Computed values

[PBEsol] amorphous SiO2 after drying (1.4 free OH/nm², with strained, exposed Si), band of the Si-O stretch of OH bonded to Si (mixed with the motion of the slab's own bonds; one mode per cell) at the reacting site before the step O-H* + SiMe3(NMe2) → O-SiMe3* + HNMe2, 1.5 nm² cell (remark: not checked against measurements; one small patch, and a learned potential made the glass; rough, from few k-points): infrared band strength per cell, summed over the two in-plane axes = 95 km/mol
[r2SCAN ΔSCF] amorphous 4:2:3 indium-gallium-zinc oxide, O atom (of a hydroxyl; neighbours Ga at 1.93 Å (which has 4 O), In at 2.28 Å (6 O); H at 1.010 Å; 1.01 Å from the defect) at interstitial H (charge +1; as a hydroxyl; nearest metals Ga at 2.4 Å, In at 2.7 Å, Ga at 2.8 Å, In at 2.8 Å and In at 2.8 Å) (remark: a learned potential made the glass; without the cell's charged background, about 0.2 eV higher per unit of positive charge): O 1s core-level binding energy shift relative to the O average in the defect-free film = 1.49 eV
[r2SCAN+rVV10] SiN:H (Si-rich, amorphous, H content 13 at.%, model Si52N56H16), reaction Si-N + H2O → Si-OH + H-N of one molecule with one Si-N bond, at one 1.73 Å bond picked as typical, with the attacked Si bonded to 1 H, 2 N and 1 Si, and the leaving N to 3 Si at angles of 108° and 127° to the bond (remark: the glass is a bond-switching model): computed band gap at Γ of the host cell before the molecule is added = 2.51 eV, computed Γ–Γ gap of the periodic cell at the reactant-complex geometry = 2.50 eV
[r2SCAN+rVV10] amorphous Si3N4 with 4.3 NH2 and 4.3 NH per nm², (ethylcyclopentadienyl)(pyrrolyl)ruthenium adsorbed on a full inhibitor layer of acetic acid (bound by AcOH + NH2* → C2H3O2* + NH3; 4.3 per nm²), less one molecule per cell,, 1.16 nm² cell (remark: one patch of a glass that a learned potential made; the slab has a lower form): shortest nitrogen–hydrogen distance, from the molecule to the surface = 2.35 angstrom, precursor Ru height above the top non-hydrogen atom of the undisturbed layer = 1.1 angstrom, Bader charge of the adsorbate = 0.03 e
[RPBE ΔSCF on r2SCAN+rVV10 geometries] clean RuAl(110) surface, S atom (bonded to C, and to Ru and Al of the surface) of intact adsorbed COS, coverage 1.00 per nm² (remark: its lab check passed, but had no case like this; at best metastable, as a reacted form is lower): EB(S 2p3/2) (EF = 0, calibrated to one experimental line) = 161.74 eV
[HSE06 on r2SCAN geometries] amorphous In-Ga-Zn oxide (In:Ga:Zn = 1:2:1), Ga atom (bonded to 5 O at 1.87 to 2.17 Å), defect-free, quenched sample 1 (remark: such values missed their lab check; a learned potential made the glass): ⁷¹Ga quadrupole coupling constant (C_Q) = 6.7 MHz
[ωB97M-V//ωB97X-D3(BJ)] gas-phase dissociative electron attachment e⁻ + TaCl4(StBu) → TaCl4 + StBu⁻ (remark: not checked against measurements): thermochemical threshold Eth(0 K) = 0.54 eV
[r2SCAN+rVV10] a free-standing (011) film of 8 cation layers cut from polar orthorhombic (Pca21) ZrO2, polar axis c, with 1 H2O taken up on each face per 38 Å² cell (remark: not checked against measurements; it may have no barrier to the lower form; only metastable): cation sublattice layer spacing L7–L8 (L1 at the positive face of the polarization P) = 1.595 angstrom